When Ti2Pt2SnSi (R3m) is calculated with DFT-PBEsol, the calculated band gap is 0.79 eV. When Ba3NF3 (Pm-3m) is calculated with DFT (LDA), the calculated band gap is 0.63 eV. We ran DD-r2SCANH on GaAlN2 (R-3m) (+1.5% shear strain between [0001] and [1-100]) and found that its calculated band gap is 4.11 eV. When ScIn2GaN4 (C2/m) ((010)-plane biaxial strain: +1.5%) is calculated with DFT-r2SCAN, the calculated band gap is 1.20 eV. When NaIrS2 (P3m1) is calculated with DSH, the calculated band gap is 2.47 eV. When SbCl2Br (P1) is calculated with GW (G₀W₀@r2SCAN), the calculated band gap is 3.72 eV. When ZrCu3NiGa (R3m) is calculated with DFT-r2SCAN, the calculated band gap is 0.00 eV. When AgAlSeS (I212121) is calculated with MS2, the calculated band gap is 1.96 eV. We ran DFT-HSE06 on Mg2PtZn (P4/mmm) and found that its calculated band gap is 0.00 eV. When TiCu4Al3 (P4/mmm) is calculated with HSEsol, the calculated band gap is 0.00 eV. When Cd5STe4 (I-4m2) is calculated with DFT-PBEsol, the calculated band gap is 0.56 eV. We ran DFT (LDA) on AgSnGaF6 (P312) and found that its calculated band gap is 2.23 eV.